Calculated properties

According to rev-vdW-DF2, the reaction CH3CH2I* → CH2CH2I* + H* on Rh(111) precovered with 5.0 I per nm² (1.01 nm² cell) (remark: this method missed its lab check on clean surfaces' barriers; an adsorbed state may be short-lived) has an E_a of the reverse step, with the products adsorbed apart as the reference of 0.49 eV.
According to r²SCAN+rVV10//rev-vdW-DF2, CH2CH2OH adsorbed on Ru(0001) precovered with 0.6 cymene per nm² (1.59 nm² cell, cymene: p-cymene) (remark: the same calculation in rev-vdW-DF2 missed its lab check on clean surfaces) has an E_form (ref. CH₄(g), H₂O(g), H₂(g)) of 1.40 eV.